Q: What does HSE06 on r²SCAN geometries give for a Ga atom (bonded to 4 O; to 5 O without the defect; 2.37 Å from the defect) at an O vacancy holding one H (charge +1; as H on metal; the missing O was bonded to 2 In and 2 Ga; nearest metals Ga at 1.9 Å, Ga at 2.4 Å, In at 2.4 Å, In at 2.8 Å and In at 3.4 Å) in amorphous In-Ga-Zn oxide (In:Ga:Zn = 2:3:1) (remark: such values missed their lab check; a learned potential made the glass)?
A: The ⁷¹Ga quadrupole coupling C_Q (eQV_zz/h) is 15.5 MHz.

Task: estimate the rev-vdW-DF2 result for the reaction MoO2(acac)2* → MoO2(acac)* + acac* on Mo(111) (acac: acetylacetonate) (remark: this method missed its lab check; no saddle, as the path falls straight to the products).
Answer: barrier along the proposed path, relative to the adsorbed reactant 0.20 eV

Q: What does PBEsol ΔSCF on r²SCAN+rVV10 geometries give for a C atom (in C5H8O2; bonded to 3 H and C; one of 2 alike) of reacted acetylacetone (enol) (turned into C6H11O2 (with CH3 from the slab, on Si)) on α-cristobalite SiO2(101) with 4.9 Si-CH3 per nm² (coverage 0.61 per nm²) (remark: not checked against measurements; other products may be lower)?
A: The core-level shift of C 1s with respect to the C bonded to 3 H and C in gaseous acetylacetone, averaged over 2 such atoms is -1.59 eV.

Task: estimate the RPBE//rev-vdW-DF2 result for the reaction Ru(C2H5)Cp(CO)2* → Ru(CH3CH)Cp(CO)2* + H* on Ru(10-15) precovered with 8.9 CO per nm² (1.69 nm² cell) (remark: any barrier to entering the layer is left out; the top lies below the separated reactants or products).
Answer: apparent activation energy relative to the gas-phase reactant 1.78 eV

Q: What does HISS give for an interfacial N dangling bond backed by three Ga, with F added, in Al2O3/GaN(0001) (1.2 Å into the GaN from its (000-1) nitrogen-face interface with Al2O3 (interface 2)) (remark: one site in one model; the site was built around H, so may be tight; a lower structure may be missing; the passivant doesn't stay bonded at the defect; the defect moves or rebonds away from this site; its depth differs with its charge; not checked against measurements)?
A: The E_bind of F (isolated-atom reference, positive = stable against loss of the atom), same charge -1 with and without the atom is 3.23 eV, the binding energy with respect to free atomic fluorine for a mid-gap Fermi level in GaN (positive means favourable) is 3.23 eV and the F binding energy E_b (free-atom reference, positive if bound, E_F at the GaN CBM) is 5.14 eV.

Q: What does RPBE//rev-vdW-DF2 give for HCOOH* → COOH* + H* on Rh(111) already carrying 9.9 × 10¹⁴ F adatoms/cm² (slab cell with a surface area of 1.01 nm²) (remark: the barrier may be too high, as the path starts above the reactants' lowest state; any barrier to entering the layer is left out)?
A: The apparent activation energy relative to the gas-phase reactant is 0.72 eV.

Q: What does ωB97M-V/SMD//B3LYP-D4 with no outer waters give for [Ca(C3H3O4)(H2O)6]+ (solvent: water) (dodecahedral, singlet, ligand bound by 2 carboxyl O, protonated at carboxyl O; ligand, in any protonation state: malonate)?
A: The E(HOMO) is -10.328 eV, the LUMO energy (may be a diffuse state) is 0.374 eV, the implicit solvation energy is -408.6 kJ mol⁻¹ and the molecular dipole moment referenced to the center of mass is 24.95 D.

Task: estimate the r²SCAN+rVV10 result for a freestanding (110)-oriented rutile TiO2 (P42/mnm) film 6 cation layers thick (2×1 cell with bare faces: 1 Ba substituted for Ti, 1 V_O, 38 Å² cell, dopant layer = 2nd cation layer from the surface) (remark: not checked against measurements).
Answer: solution energy (taking up rock-salt BaO and giving off rutile TiO2) 0.296 eV per Ba and Δ(E_vac,near − E_vac,far) on doping (faces near to and far from the dopants) 0.31 eV

Task: estimate the RPBE result for diffusion of the pair of substitutional Cu and a vacancy on Ti sites along the Σ11 (113)[1-10] symmetric tilt grain boundary in rock-salt TiN (remark: not checked against measurements).
Answer: energy barrier to migration along [1-10] 1.81 eV, energy barrier to migration along [33-2] 2.21 eV, lowest activation energy for migration along the boundary minus that in the bulk -0.81 eV and migration barrier in the easiest direction minus the bulk's, plus the segregation energy -2.80 eV

Q: What does G0W0@ωB97X-D3(BJ)//ωB97X-D3(BJ) give for gaseous AlMe2(AsH3) (name: (arsine)dimethylaluminium) (remark: not checked against measurements)?
A: The binding energy of occupied level 7, counted from the highest, with levels of like energy grouped is 13.4 eV, the binding energy of occupied level 8, counted from the highest, with levels of like energy grouped is 13.5 eV, the binding energy of occupied level 9, counted from the highest, with levels of like energy grouped is 13.5 eV, the binding energy of occupied level 10, counted from the highest, with levels of like energy grouped is 13.6 eV, the binding energy of occupied level 11, counted from the highest, with levels of like energy grouped is 14.0 eV and the binding energy of occupied level 12, counted from the highest, with levels of like energy grouped is 21.3 eV.

Q: What does r2SCAN meta-GGA give for a V_N–F complex near the Si3N4/polar Al0.25Ga0.75N interface (1.2 Å into amorphous Si3N4 from interface 1 (metal-polar Al0.25Ga0.75N(0001)/Si3N4)) (remark: one site in one model; not checked against measurements)?
A: The E_bind of F (isolated-atom reference, positive = stable against loss of the atom), same charge +2 with and without the atom is 6.71 eV, the E_bind of F (isolated-atom reference, positive = stable against loss of the atom), same charge +1 with and without the atom is 4.70 eV, the E_bind of F (isolated-atom reference, positive = stable against loss of the atom), same charge 0 with and without the atom is 5.39 eV, the energy released on binding a free F atom when E_F lies at the top of the Al0.25Ga0.75N valence band is 6.02 eV, the binding energy with respect to free atomic fluorine for a mid-gap Fermi level in Al0.25Ga0.75N (positive means favourable) is 5.41 eV and the F binding energy E_b (free-atom reference, positive if bound, E_F at the Al0.25Ga0.75N CBM) is 5.05 eV.

Task: estimate the rev-vdW-DF2 result for CH3O adsorbed on Al-terminated D023-ZrAl3(110).
Answer: net adsorbate charge (Bader partitioning of the electron density) -0.96 e, adsorption-induced work function shift Δφ for a surface area of 1.47 nm² per adsorbate -0.31 eV and ω_max of the adsorbate (harmonic) 3021 cm^-1

Task: estimate the r2SCAN meta-GGA result for an In atom (bonded to 5 O at 2.10 to 2.17 Å) in amorphous multicomponent oxide with In, Ga and Zn cations in a mole ratio of 1:3:6 (melt-quench model no. 6, without defects) (remark: such values missed their lab check, which had only other elements; a learned potential made the glass).
Answer: ¹¹⁵In NMR quadrupolar coupling parameter C_Q 150 MHz and asymmetry parameter η of the electric field gradient tensor 0.72

Task: estimate the rev-vdW-DF2 on r²SCAN+rVV10 geometries result for the reaction Ti-O + HF → Ti-F + H-O of one molecule with one Ti-O bond in non-crystalline SrTiO3 (arithmetic mean across 3 typical bonds) (remark: the same calculation in r2SCAN+rVV10 missed its lab check on reaction energies; a learned potential made the glass; the search is unsure in glasses with a metal; many such bonds gave no path; at some sites the attacked bond doesn't fully break).
Answer: Δ_rE relative to the infinitely separated molecule and glass, negative if exoergic -0.77 eV

Task: estimate the HSE06 at r²SCAN's lattice result for C on As's site next to interstitial H in zinc-blende AlAs (space group F-43m) (charge -2, C2v symmetry, local vibrational mode: the 2nd highest of 14).
Answer: harmonic vibrational frequency (64-site supercell, single k-point) 1200 cm^-1

Task: estimate the RPBE ΔSCF on r²SCAN+rVV10 geometries result for a C atom (bonded to 2 F, and to 2 Al of the surface) of intact adsorbed CF2 on bare Al(111) (coverage 0.91 per nm²) (remark: its lab check passed, but had no case like this; at best metastable, as a reacted form is lower).
Answer: E_B(C 1s) (E_F = 0, calibrated to one experimental line) 286.03 eV